First-principles data

•Si≡O3 center with S added close to the SiO2/4H-SiC{0001} interface, 4.6 Å into the amorphous SiO2 from interface 1, the Si face, (0001), of 4H-SiC against SiO2; HISS (remark: one site in one model; shallow levels aren't counted; a lower structure may be missing); most stable defect charge state at the valence-band edge of 4H-SiC 0.00 e; stable charge q for a Fermi energy at the 4H-SiC conduction-band edge -1 e